Simulation summary

Q: What does GGA-PBEsol give for a 2D sheet of Zr4Se4TeS3?
A: The formation energy per atom is -1.4 eV per atom.

Task: estimate the RPBE result for the (1 1 0) face of lithium copper oxide LiCuO (I4/mmm) (film thickness 12.0 Å).
Answer: electron affinity (EA) 2.2 eV

Task: estimate the r²SCAN result for the (0 1 0) face of lanthanum gallium aluminum arsenide La2GaAl2As (Imm2) (film thickness 8.7 Å) (remark: doubtful: it includes the strain energy of another functional's geometry).
Answer: surface energy σ 1.0 J m-2

Task: estimate the GGA-PBE result for the titanium vanadium niobium oxide TiVNb2O8 (C222).
Answer: V/N 13 A^3/atom

In experiments on bulk Ta2B (C16 (Al2Cu type), I4/mcm), the band gap is 0 eV (a metal, no gap).
Q: What does GGA-PBE give for the (001) surface of Ta2B (Pbcn) (11.3 Å film)?
A: The calculated bandgap is 0.0 eV.

Q: What does GGA-PBE give for Sr substituting for Ca in CaCuO2 (P4/mmm) (1 in 8)?
A: The energy of substitution is 0.3 eV.

Q: What does GGA-PBEsol give for the potassium sodium gold oxide K5NaAu2O2 (I4/mmm)?
A: The electron band mass is 0.35 m_e.

Task: estimate the revPBE+D3(BJ) result for the (11-20) face of HgCdSSe (R3m) (film thickness 4.2 Å).
Answer: surface energy σ 0.4 J m-2

Experimentally, MoN (phase not stated) has a work function of 5.33 eV (capacitor top electrode material).
Task: estimate the GGA-PBE result for the (10-10) surface of NiAs-type MoN (P63/mmc) (5.0 Å film).
Answer: vacuum work function 5.0 eV

Q: What does PBE+D4 give for ZnCd3Se2Te2 (Cmm2)?
A: The V/N is 30 A^3/atom.

Task: estimate the GGA-PBEsol result for CuPt-type AlInP2.
Answer: formation energy per atom -0.4 eV per atom

Task: estimate the GGA-PBE result for the (010) surface of ZrTiN2O (Cc) (5.4 Å film).
Answer: IP 5.7 eV

Q: What does HSE06@PBE give for a 2D sheet of Ga4TeSeS2 (remark: doubtful)?
A: The electron affinity (EA) is 3.4 eV.

Task: estimate the GGA-PBEsol result for the silver platinum hydride Ag2PtH4 (I4/mmm).
Answer: V/N 10 A^3/atom

Task: estimate the MACE-MPA-0 (machine-learned potential) result for the (1 1 0) face of Sc-Pt-Li compound Sc2PtLi (Fm-3m) (film thickness 9.3 Å).
Answer: surface energy σ 1.0 J m-2

Q: What does GGA-PBE give for a neutral Li interstitial in monoclinic ZrO2 (P21/c) (24-atom cell)?
A: The maximum host-atom displacement is 0.206 Å.

Q: What does Stillinger-Weber (force field) give for Zn3STe2 (I-4m2) (remark: without LO-TO splitting)?
A: The top zone-centre optical mode is 414 1/cm.

Task: estimate the r²SCAN result for the neutral Ni vacancy in ruthenium cobalt nickel silicide RuCoNi2Si8 (P4/mmm) (24-atom host supercell).
Answer: density of states N(E) averaged over approximately E_F ± 0.4 eV 0.284 states/eV per atom

Q: What does EAM (force field) give for D022 Al3Ti (remark: doubtful: it relaxed to a cell whose proportions differ from the given one's by over 8%)?
A: The V/N is 17 A^3/atom.

Task: estimate the r2SCAN+D3(BJ)-ATM result for the (0 1 0) face of Nb2AsP (Imm2) (film thickness 15.3 Å).
Answer: surface energy σ 2.9 J m-2

Q: What does GGA-PBE give for the cadmium zinc oxide Cd2Zn5O7 (R3m)?
A: The formation energy per atom is -1.3 eV per atom.

Q: What does r²SCAN give for the neutral Ag vacancy in HgAgAsS3 (Cc) (36-atom host supercell)?
A: The total spin moment m_s of the cell is 1 μ_B and the highest spin moment of any atom is 0.195 μ_B.

Task: estimate the PET-OMat-S (machine-learned potential) result for half-Heusler BiPtLu (F-43m).
Answer: formation energy per atom -1.0 eV per atom

Task: estimate the r²SCAN result for the neutral I vacancy in Mg2AsI (P3m1) (-0.75% biaxial strain in the (0001) plane of the ordered structure, 36-atom supercell, referenced to the pure elements) (remark: doubtful: it includes the strain energy of another functional's geometry).
Answer: ΔE_f 3.7 eV

Task: estimate the r²SCAN result for the (010) surface of In2GaAlP4 (Cm) (8.0 Å film).
Answer: mean nearest-neighbor separation 2.389 Å, extent of the slab's atomic coordinates along the surface normal 6.620 Å and min. internuclear distance 2.318 Å

Task: estimate the r²SCAN result for In substituting for Pt (4-fold site) in Pt2HgSe3 (P-3m1) (1 in 12).
Answer: density of states N(E) averaged over approximately E_F ± 0.4 eV 0.182 states/eV per atom

Q: What does GGA-PBEsol give for the (1 0 0) face of Ti8CN3 (Cmmm) (film thickness 3.5 Å)?
A: The mean nearest-neighbor separation is 2.009 Å, the extent of the slab's atomic coordinates along the surface normal is 2.615 Å and the min. internuclear distance is 1.981 Å.

Q: What does PET-OMat-S (machine-learned potential) give for Ge2Sb2SeTe4 (Cm)?
A: The formation energy per atom is -0.1 eV per atom.

Task: estimate the PET-OMAD-S+D3(BJ) (machine-learned potential) result for InBi2SbTe6 (Cm).
Answer: compression modulus 46 GPa

Task: estimate the GGA-PBEsol result for the (11-20) face of W2CO (P3m1) (film thickness 8.8 Å).
Answer: mean nearest-neighbor separation 2.006 Å, extent of the slab's atomic coordinates along the surface normal 7.574 Å and min. internuclear distance 1.961 Å

Q: What does GGA-PBE give for the (110) surface of Li3PS2Se2 (Fmm2) (5.8 Å film)?
A: The mean nearest-neighbor separation is 2.236 Å, the extent of the slab's atomic coordinates along the surface normal is 4.167 Å and the min. internuclear distance is 2.030 Å.

Q: What does LAK give for the (11-20) face of O3-type CrNaS2 (R-3m) (film thickness 7.1 Å)?
A: The total magnetic moment per atom is 0.8 μB per atom.